Computed values

- CsCl-type RuAl, ε = +2% along [111], all other strain components zero: DFT-PBE density of states within about 0.2 eV of the Fermi level 0.836 states/eV per atom, mean Fermi velocity 5.311 10⁵ m/s, energy relative to the unstrained cell 5.735 meV/atom, uniaxial stress, positive in tension 6.771 GPa